Task: estimate the PBEsol on HSE06 geometries result for Ca on Ga's site next to Sn on Ga's site in wurtzite GaN [P63mc] (charge +1, spin 1/2, about C1 symmetry, nucleus: Ca with 5 N at 2.19 to 2.96 Å, part of the defect, 2.24 Å from the atom with the most spin).
Answer: calcium-43 NQCC -1.16 MHz and net spin within the atom's Voronoi cell 0.033 electrons

Task: estimate the PBEsol on HSE06 geometries result for the calcium–magnesium complex (Ca_Al–Mg_Al) in wurtzite aluminum nitride (charge -1, spin 1/2, about Cs symmetry, nucleus: Ca with 5 N at 2.18 to 2.89 Å, part of the defect, 2.19 Å from the atom with the most spin).
Answer: calcium-43 NQCC -2.69 MHz and net spin within the atom's Voronoi cell 0.046 electrons